Calculated properties

Formula; Space group; Functional; Calculated smallest direct band-gap energy Eg,dir [eV]
NaHgAsO4; Cmcm, #63; HSE06 hybrid DFT; 3.43